Computed values

## vacant Al site on the (103) surface of tetragonal D0_22 Al3Nb with Al termination, bulk-terminated, minimum-surface-energy termination
DFT (PBEsol) results
remark: the same calculation in r2SCAN missed its lab check on pure metals' adatoms; uses lower magnetic states in which it wasn't relaxed; this ideal face wouldn't be stable in equilibrium
migration barrier (along [010]): 0.83 eV
activation energy of diffusion, formation plus migration (along [010], stoichiometric crystal at 300 °C): 1.06 eV
migration barrier (across [010]): 1.59 eV
activation energy of diffusion, formation plus migration (across [010], stoichiometric crystal at 300 °C): 1.82 eV

## an extra Cu atom in organosilicate glass (SiCOH) with one methyl group to each Si, mean over cells' lowest sites
PBEsol on r2SCAN geometries results
remark: not checked against measurements; the glass is a bond-switching model
transition level above valence band (+1/-1): 3.41 eV

## reaction Ru(MeCp)2* + O* → Ru(MeCp)* + cyclo[C(CH3)(O)CHCHCHCH]* on Ru(0001)
r2SCAN+rVV10//rev-vdW-DF2 results
remark: the same calculation in rev-vdW-DF2 missed its lab check; only an estimate, as no saddle converged
activation barrier from the separately adsorbed reactants: 1.05 eV

## HfO2/SiO2 gate stack on Si0.75Ge0.25(001) biaxially strained to Si, mean line of the regular Ge atoms inside the Si0.75Ge0.25 in a stack
HSE06 ΔSCF results
remark: one small model of the interface; the alloy is an ordered stand-in
difference of the Ge 2p binding energy from that of gaseous GeH4 (the solid's counted from the valence band maximum of Si0.75Ge0.25, and the gas's from the vacuum level): -7.98 eV

## amorphous Al2O3 with 7.2 OH per nm², reaction Mo(CO)6 → Mo(CO)5* + CO at a full inhibitor layer of (dimethylamino)trimethylsilane (bound by SiMe3(NMe2) + H* → SiC3H9* + C2H7N; 2.7 per nm²), 1.11 nm² cell, gas at 10 Pa
transition-state theory on ωB97M-V//r2SCAN+rVV10 results
remark: not checked against measurements; from a constrained structure, not a true saddle; one patch of a glass that a learned potential made; the slab has a lower form; with estimated vibrations
Arrhenius activation energy of the reaction from the adsorbed state (250 °C): 1.91 eV
log10 of the rate constant of the reaction from the adsorbed state in s⁻¹ (250 °C): -6.2
log10 of the reverse rate constant in s⁻¹ (250 °C): 12.8
log10 of the reaction probability per collision (250 °C): -17.2

## HF + SiH(OSiH3)3 → SiF(OSiH3)3 + H2 (in water), non-ionized species at 1 mol·L⁻¹ in pure water, solvent not modeled explicitly
LC-ωPBE-D3(BJ)/SMD//B3LYP-D4 results
remark: checked against only a few measurements; the continuum hydrates HF too weakly
Gibbs energy of reaction at 25 °C: -111.9 kJ/mol

## pristine Cu(111), reaction Si(nPr)Cl3 → SiC3H7Cl2* + Cl* (Si(nPr)Cl3 = trichloro(propyl)silane), 0.88 nm² supercell, gas pressure 10 Pa
transition-state theory on rev-vdW-DF2//r2SCAN+rVV10 results
remark: this method missed its lab check on sticking probabilities; with estimated vibrations
log10 of the rate constant of the reaction from the adsorbed state in s⁻¹ (250 °C): 3.2

## the aqueous reaction S(O)2(OH)(OOH) + SiH2(SiH3)2 → H2SO4 + SiH(OH)(SiH3)2, undissociated molecules at 1 mol/L in pure water, no explicit solvent
ωB97M-V/C-PCM//B3LYP-D4 results
remark: checked against only a few measurements
Gibbs energy of reaction at 25 °C: -417.4 kJ/mol

## beta-Si3N4, defect pair of C at the Si position and Hf at the Si position, defect charge -1, near-Cs geometry, strictly C1
HSE06 at r2SCAN's lattice results
bond length C-N (the shortest at the defect): 1.379 Å

## elementary step SiCl2* → SiCl* + Cl* on CoSi(100) (Co/Si termination, O precoverage 10.2 nm⁻²), A = 1.17 nm²
optB88-vdW//rev-vdW-DF2 results
remark: the same calculation in rev-vdW-DF2 missed its lab check on clean surfaces' barriers; the layer has a lower arrangement that the search missed; the saddle has no imaginary mode on a rigid slab; the surface itself rearranges; the layer rearranges into a lower form than its reference; may include a further rebuilding of the surface
energy of the transition state relative to the gas-phase reactant: -2.29 eV
energy of the transition state less that on the clean surface, both relative to the gas: -0.21 eV

## atomic O adsorbed on bare Ge(111), with adatoms and rest atoms (2×2), adsorbate loading of 0.60 per nm²
r2SCAN+rVV10 results
net Bader charge on the adsorbate: -1.23 e
vacuum level shift on adsorption: 0.05 eV
magnitude of the adsorbate's Hirshfeld spin moment: 0.00 μB

## interstitial N2 molecule in a-InGaZnO of composition In:Ga:Zn = 1:1:2, site next to a void, relaxing at q = 0 to an N2 molecule with no N–metal bonds, Fermi level at the CBM, referenced to gas-phase N2
r2SCAN meta-GGA results
remark: a learned potential made the glass; not checked against measurements; without dispersion; one site in one model
formation energy (charge 0): 0.29 eV

## gas-phase reaction Mo(CO)5(PH3) → Mo(CO)4(PH3) + CO
PBE0-D3(BJ) results
remark: this method missed its lab check
bond dissociation enthalpy at 298 K: 173.0 kJ/mol
reaction entropy at 298 K and 1 bar: 137 J/(mol K)

## dimer-reconstructed Si(100)-(2×1) surface with each dimer atom capped by one F, etch step (*Ge)SiF3 + *Ge-F → *Ge + *Ge + SiF4(g) (SiF4 leaving, with a neighbour's F; once the site has reacted with 2 F2; Ge in place of two of the site's Si neighbours), cell area 1.18 nm²
RPBE//r2SCAN+rVV10 results
remark: r2SCAN+rVV10 missed its lab check on barriers
activation barrier: 0.42 eV
reverse barrier (from the adsorbed products): 1.63 eV

## α-cristobalite SiO2(101) with a single-silanol density of 4.9 × 10^14 cm⁻², etch step (*NH)2(*O)SiF + HF(g) + H2O(g) → (*NH)(*O)SiF2···*NH2 + H2O(g) (HF adding across the Si-N back bond, with H2O as the proton's relay; NH in place of two of the site's O neighbours), cell area 1.63 nm²
rev-vdW-DF2//r2SCAN+rVV10 results
remark: not checked against measurements; a better way to the gas may need less
desorption energy of the gaseous product: 0.54 eV

## an O vacancy near the interface of amorphous ZrO2 on amorphous Al2O3, 0.1 Å into the amorphous Al2O3 from interface 1, at a site bonded to 1 Al + 2 Zr
TASK results
remark: one site in one model; the glass itself may hold the carrier; the same calculation in HSE06 missed its lab check
transition level above valence band of amorphous ZrO2 (-1/-2): 4.60 eV

## peroxide state of self-trapped holes (charge +2) in amorphous In-Zn oxide with cation ratio In:Zn = 1:2, in the few-Å vicinity of a VBM O atom, initially threefold coordinated by Zn (1.87, 1.90, 1.92 Å)
HSE06 hybrid DFT results
remark: a learned potential made the glass; not checked against measurements, and a related check on crystals missed; a single hole may be bound too weakly; one site in one model
effective correlation energy U: -0.74 eV

## atomic O adsorbed on Al-terminated RuAl(100) precovered with 14.0 O per nm², A = 1.07 nm²
r2SCAN+rVV10//rev-vdW-DF2 results
remark: the same calculation in rev-vdW-DF2 missed its lab check on clean surfaces; the surface itself rearranges; the layer rearranges into a lower form than its reference; may include a further rebuilding of the surface
formation energy (against H2O(g) and H2(g)): -1.81 eV
change in adsorption energy from the clean surface (positive if weaker): -0.86 eV

## 3C-SiC, interstitial K
DD-RSH-CAM results
remark: a lower state may be missing; this method missed its lab check
transition level above valence band (+1/0): 2.13 eV
transition level below conduction band (+1/0): 0.31 eV

## CH2C(C)CH2 on tetragonal MoSi2(112) with Si termination
optB88-vdW//rev-vdW-DF2 results
remark: the same calculation in rev-vdW-DF2 missed its lab check
formation energy (against CH4(g) and H2(g)): 3.75 eV

## monoclinic ZrO2 (space group P21/c), Fe at the Zr position, charge -1, spin 5/2, about C1 symmetry, nucleus: O with 3 Zr at 2.13 to 2.24 Å and 1 Fe at 2.17 Å, 2.17 Å from the atom with the most spin
HSE06 hybrid DFT results
net p spin on the atom (in its PAW sphere): 0.061 electrons

## amorphous InGaZnO4 generated with a cooling rate of 270 K/ps, 12 O atoms (those within 4 Å of the defect) at an O vacancy (charge 0; the missing O was bonded to 1 In, 1 Ga and 2 Zn; nearest metals Ga at 1.5 Å, In at 1.9 Å, Zn at 2.2 Å, Zn at 2.5 Å and In at 3.5 Å)
r2SCAN meta-GGA results
remark: not checked against measurements; a learned potential made the glass
mean initial-state O 1s binding-energy shift (relative to the same atoms without the defect): 0.03 eV

## bare rutile TiO2(110), Cl atom (in Cl3Hf; bonded to Hf) of the adsorbed product of the step HfCl4 → HfCl3* + Cl*, coverage 0.87 per nm²
r2SCAN on r2SCAN+rVV10 geometries results
remark: the product may have lower forms
Bader charge of Cl (ground state): -0.59 e
Bader charge of Cl (with the core hole, counting its charge): 0.12 e
adsorbate's gain of Bader electrons with the core hole (which overstates the charge transfer): 0.28

## first transition state in the aqueous cleavage of the Ga-P bond of Ga(OH)2(H2O)-PH2 (a cluster model of GaP) by acid hydrolysis with H3O⁺, 2 further explicit waters, etchant at 1 mol/L, hydrolysis; at this point: 3 H transfers
ωB97M-V/SMD//B3LYP-D4 results
Ga-P Wiberg bond order (bond to the leaving group): 0.81
intrinsic atomic orbital charge on the central Ga: 1.20 e
intrinsic atomic orbital charge on the leaving P: 0.02 e

## amorphous mixed oxide of indium, gallium and zinc in the atomic proportions 10:1:1, O atom (bonded to 4 In at 2.11 to 2.30 Å), defect-free quenched configuration #4
LAK on r2SCAN geometries results
remark: such values missed their lab check; a learned potential made the glass
quadrupole coupling C_Q of ¹⁷O: -2.06 MHz

## WSi2(110) surface (space group I4/mmm), axes: 3.2 × 3.2 × 7.9 Å
RPBE//rev-vdW-DF2 results
remark: not checked against measurements
work function: 4.18 eV
expt.: WSi2 (I4/mmm): work function 4.7 eV (300 K)

## SiO2 on 4H-SiC(0001) and (000-1) (model 3), O atom (bonded to 2 Si at 1.61 to 1.66 Å with an angle of 145°; 3.6 Å from the defect's centre; 1.6 Å into the amorphous SiO2 from the interface at the C face (000-1) of 4H-SiC) at interstitial C (charge 0; 0.4 Å into the amorphous SiO2 from the interface at the C face (000-1) of 4H-SiC) in a stack
r2SCAN ΔSCF on HSE06 geometries results
remark: atoms' shifts narrowly missed their lab check; one small model of the interface; a lower structure may be missing
core-level O 1s binding-energy shift (relative to the mean line inside the amorphous SiO2 without the defect): -1.26 eV

## pristine CoSi2(111) terminated by a complete Si–Co–Si triple layer, surface Co atom (bonded to 7 Si, and to Al of the adsorbate; 0.6 Å below the adsorbate-free surface's top heavy atom) beside intact adsorbed AlCl3, coverage = 0.91/nm2
r2SCAN on r2SCAN+rVV10 geometries results
Bader charge of Co (ground state): -1.60 e
Bader charge of Co (with the core hole, counting its charge): -1.26 e

## MoHfSi (space group Pnma), r2SCAN-optimized geometry with lattice parameters b < a < c
r2SCAN + Boltzmann transport with a constant mean free path results
remark: this method missed its lab check; the bands' parts of the mean Hall coefficient nearly cancel, so unequal scattering could change even its sign
apparent carrier density from the size of the mean Hall coefficient at 295 K: 6.29 ×10²² cm⁻³
Hall mobility at 295 K per nm of mean free path: 0.453 cm²/(V s)

## AlN:Ca,V (4.17 and 2.08 cat%, respectively), layered hexagonal structure with the layers fixed flat, zero pressure, one Al45Ca2VN48 SQS
r2SCAN meta-GGA results
remark: not checked against measurements
energy relative to the wurtzite phase: 210.9 meV per formula unit

## hydrogen-passivated Si0.5Ge0.5(100)-2×1 surface (one H on each dimer atom), C atom (in C4H9O; bonded to 2 H, O and C) of reacted butanal (turned into C4H9O (with H from the slab, on Si)), coverage = 0.82/nm2
HSE06 ΔSCF on r2SCAN+rVV10 geometries results
remark: one random arrangement of the alloy; other products may be lower
core-level C 1s binding energy (from the vacuum level of the adsorbate-free surface, calibrated to one measured line): 290.76 eV

## N-containing SiO2 on Si(001), Si dangling bond (backed by three Si, a model of the Pb1 centre) with added F near the interface, z = 0.6 Å into Si, with z = 0 at interface 2
HSE06 hybrid DFT results
remark: one site in one model; shallow levels aren't counted; a lower structure may be missing
stable charge across the gap of Si: 0.00 e